crystal & case & theory & remark & result \\
\hline
monatomic oxygen adsorbed on the (0001) facet of Ru after adsorption of ethyl-Cp groups to an areal density of 1.3 nm⁻² & surface cell area 1.59 nm² & RPBE//rev-vdW-DF2 & the same calculation in rev-vdW-DF2 missed its lab check on clean surfaces & formation energy (against H2O(g) and H2(g)) -0.20 eV \\
a-In-Ga-O (In:Ga = 1:1) containing an H_i defect & mean over O[1In+3Ga] environments & r2SCAN meta-GGA & a learned potential made the glass; not checked against measurements & energy relative to the average O site (charge +1) 0.21 eV \\